Calculated properties

glassy InGaZnO₄, Ga atom (with a share of the trapped electrons; neighbours O at 1.88, 1.91 and 2.15 Å; nearest metal Zn at 2.43 Å; 2.56 Å from the defect) at interstitial H (charge -1; as a hydroxyl; nearest metals In at 2.5 Å, Ga at 2.6 Å, Ga at 2.7 Å, In at 2.8 Å and Ga at 2.9 Å) by r²SCAN ΔSCF (remark: not checked against measurements; a learned potential made the glass; metals trap two of the electrons, and in HSE06 such forms are almost never as stable as charge +1; without the cell's charged background, about 0.2 eV higher per unit of positive charge) → Ga 2p core-level binding energy shift relative to the Ga average in the defect-free film -0.14 eV